DFT results

Compound, Symmetry, Case, Method, Remark, Result
YClBr2, "C2/m, monoclinic", +2.25% equibiaxial strain in (001), rVV10, without LO-TO splitting, highest optical phonon frequency at Γ 250 cm-1
BaSrCu, "I4mm, tetragonal", -, PBEsol, -, mean density of states in a window of roughly ±0.2 eV centred on E_F 1.022 states/eV per atom; average v_F 3.425 10⁵ m/s; G_H 11.57 GPa; VRH Young's modulus 28.90 GPa; elastic tensor component C11 43.01 GPa; elastic tensor component C12 9.15 GPa